DFT results

With AM05, we obtain for a sheet of Pt3Se4Te2 (+1% biaxial strain in its plane) a N(E) within ~0.2 eV of EF of 0.272 states/eV per atom, an E_strain of 2.092 meV atom⁻¹ and an average in-plane stress (tensile positive) of 2.210 N/m.
With DFT-LDA, we obtain for osmium cadmium silicide (Os4Cd3Si3) in C2/m (remark: doubtful: the average over energy may be far from the value at the Fermi level itself, and can even change the other way) a N(E) within ~0.2 eV of EF of 0.710 states/eV per atom.
With DFT (PBEsol), we obtain for TaOS in Pmn2_1 (in the unit cell of TaOSe) a N(E) within ~0.2 eV of EF of 0.469 states/eV per atom.
With r²SCAN+D3(BJ), we obtain for Zr3Se5Te in P3m1 (remark: doubtful) a N(E) within ~0.2 eV of EF of 0.091 states/eV per atom.
With DFT (PBEsol), we obtain for HfWCSi in R3m (-2% biaxial strain in the (0001) plane) a N(E) within ~0.2 eV of EF of 0.563 states/eV per atom, an average electron speed at the Fermi level of 4.067 10⁵ m/s, an E_strain of 7.952 meV atom⁻¹ and an average in-plane stress (tensile positive) of -4.460 GPa.
Calculations on ordered Ba0.5Ca0.5Si2 in P-3m1 with DFT (PBEsol) yield a N(E) within ~0.2 eV of EF of 0.282 states/eV per atom.
With revTPSS, we obtain for hafnium titanium vanadium nitride (Hf2TiVN4) in P4mm (uniaxial [100] strain of -1.2%) a N(E) within ~0.2 eV of EF of 0.491 states/eV per atom.
With DFT (PBE), we obtain for CdSe in Fm-3m (+3.6% uniaxial strain along [111], other dimensions held) (remark: doubtful) a N(E) within ~0.2 eV of EF of 0.188 states/eV per atom.
With PBE+SOC, we obtain for titanium niobium silicide (TiNbSi2) in Cmmm (-2.4% biaxial strain parallel to (001)) a N(E) within ~0.2 eV of EF of 0.549 states/eV per atom.
Calculations on indium aluminum telluride (InAlTe3) in Cm with PBE+D3(BJ) yield a N(E) within ~0.2 eV of EF of 0.279 states/eV per atom.
With DFT (PBE), we obtain for FeCoB2 in Pmn21 (+1.2% shear strain between [001] and [100]) a N(E) within ~0.2 eV of EF of 0.603 states/eV per atom, a near-EF spin polarization of -66.20 %, a largest on-site spin moment of 1.254 μ_B, an E_strain of 0.677 meV atom⁻¹ and a τ of 2.300 GPa.
Calculations on intermetallic RuCu2Al3 in Fmm2 with r2SCAN meta-GGA yield a N(E) within ~0.2 eV of EF of 0.423 states/eV per atom.
With DFT (PBE), we obtain for D03 Ni3Sn a N(E) within ~0.2 eV of EF of 0.755 states/eV per atom and an average electron speed at the Fermi level of 4.385 10⁵ m/s.
Calculations on intermetallic AuIn3 in I4/mmm with optB88-vdW yield a N(E) within ~0.2 eV of EF of 0.452 states/eV per atom and an average electron speed at the Fermi level of 12.63 10⁵ m/s.
With PW91, we obtain for Heusler MnCo2Sb in Fm-3m (remark: doubtful) a N(E) within ~0.2 eV of EF of 0.282 states/eV per atom and a near-EF spin polarization of 64.28 %.
Calculations on intermetallic La2IrSn4 in Amm2 (+1% biaxial strain parallel to (010)) with DFT (PBE) yield a N(E) within ~0.2 eV of EF of 0.577 states/eV per atom, an E_strain of 1.777 meV atom⁻¹ and an average in-plane stress (tensile positive) of 1.054 GPa.
Calculations on intermetallic NiCu4 in C2/m (-3% biaxial strain parallel to (001)) with DFT (PBE) yield a N(E) within ~0.2 eV of EF of 0.457 states/eV per atom, an E_strain of 14.68 meV atom⁻¹ and an average in-plane stress (tensile positive) of -6.914 GPa.
With WC, we obtain for intermetallic Fe2CoNi in P4/mmm a N(E) within ~0.2 eV of EF of 1.188 states/eV per atom, an average electron speed at the Fermi level of 2.448 10⁵ m/s, a near-EF spin polarization of -74.99 % and a largest on-site spin moment of 2.691 μ_B.
Calculations on Hf4ZrCN4 in Imm2 (-0.8% biaxial strain parallel to (001)) with r2SCAN meta-GGA yield a N(E) within ~0.2 eV of EF of 0.274 states/eV per atom, an E_strain of 2.859 meV atom⁻¹ and an average in-plane stress (tensile positive) of -4.719 GPa.
Calculations on α-WP2 (under uniaxial strain of +2.4% in the [001] direction, other dimensions fixed) with DFT (PBE) yield a N(E) within ~0.2 eV of EF of 0.281 states/eV per atom, an E_strain of 9.407 meV atom⁻¹ and a tension-positive uniaxial stress of 8.357 GPa.
With DFT (PBE), we obtain for WPtPd in Imm2 (-3.6% biaxial strain in the (001) plane, other dimensions held) a N(E) within ~0.2 eV of EF of 0.520 states/eV per atom and an average electron speed at the Fermi level of 5.424 10⁵ m/s.
Calculations on nickel silicide (NiSi2) in Fm-3m with DFT (PBE) yield a N(E) within ~0.2 eV of EF of 0.295 states/eV per atom and an average electron speed at the Fermi level of 6.619 10⁵ m/s.
With DFT (PBEsol), we obtain for tungsten nitride (WN) in P6_3/mmc (uniaxial [1-100] strain of +2.25%) a N(E) within ~0.2 eV of EF of 0.323 states/eV per atom.
Calculations on a two-dimensional structure of NbSn2SSe5 (in-plane strain: -2%, biaxial) with DFT (PBE) yield a N(E) within ~0.2 eV of EF of 0.218 states/eV per atom, an E_strain of 7.752 meV atom⁻¹ and an average in-plane stress (tensile positive) of -1.496 N/m.
With optB88-vdW, we obtain for niobium platinum selenide (NbPt2Se6) in P-3m1 ([1-100]–[0001] shear strain: +5.4%) a N(E) within ~0.2 eV of EF of 0.367 states/eV per atom.
With DFT (PBEsol), we obtain for tungsten rhenium sulfide (WReS4) in P-6m2 a N(E) within ~0.2 eV of EF of 0.620 states/eV per atom and a largest on-site spin moment of 0.000 μ_B.
Calculations on Mo6PtAl in Pm-3 with DFT (PBEsol) (remark: doubtful) yield a N(E) within ~0.2 eV of EF of 0.603 states/eV per atom.
Calculations on strontium titanium ruthenium oxide (Sr2TiRuO6) in P4/mmm (P = 4 GPa) with DFT (PBEsol) yield a N(E) within ~0.2 eV of EF of 0.354 states/eV per atom.
With SCAN, we obtain for intermetallic Au2Ga in P6_3/mmc a N(E) within ~0.2 eV of EF of 0.294 states/eV per atom.
With optB88-vdW, we obtain for intermetallic MgAg2 in C2/c a N(E) within ~0.2 eV of EF of 0.265 states/eV per atom and a relative energy vs. the C2/m polymorph of -45.55 meV atom⁻¹.
Calculations on titanium molybdenum sulfide (TiMoS4) in P-6m2 ([11-20]–[1-100] shear strain: +2.25%) with r²SCAN+D3(BJ) (remark: doubtful) yield a N(E) within ~0.2 eV of EF of 0.142 states/eV per atom.
Calculations on C15 ZrFe2 in Fd-3m with RPBE yield a N(E) within ~0.2 eV of EF of 0.670 states/eV per atom, a near-EF spin polarization of -7.51 % and a largest on-site spin moment of 1.949 μ_B. As measured, it has an ordered moment of 1.56 μB (MgCu2 type, for Fe).